Computed values

## NiGaCrO4 [P4122], (110) surface
r2SCAN+U results
remark: may be polar
surface energy: 2.0 J/m²

## hexagonal NaLi3Sr2Cd12 [P-6m2], (10-13) face
r2SCAN meta-GGA results
surface energy: 0.7 J/m²